First-principles data

hydroxylated α-cristobalite SiO2(101) with 4.9 single silanols per nm², reaction O-Cu(acac)* + N2H4 → O-Cu(NHNH2)* + Hacac (co-reactant's ligand exchange; following O-H* + Cu(acac)2 → O-Cu(acac)* + Hacac; the grafted Cu is bonded to one O of the surface), 1.63 nm² supercell
functional: RPBE//r²SCAN+rVV10
remark: not checked against measurements
adsorption energy before reaction (negative if bound): -0.59 eV
reaction energy (from the separated reactants to the separated products): -0.29 eV
reaction energy (from the separated reactants to the separated products, at the best site found): -0.33 eV
reaction energy (from the separated reactants to the adsorbed products, before desorption): 0.52 eV
desorption energy of the gaseous product: -0.81 eV